Simulation summary

C15 LaMg2 (Fd-3m), (311) surface by r2SCAN → work function 3.26 eV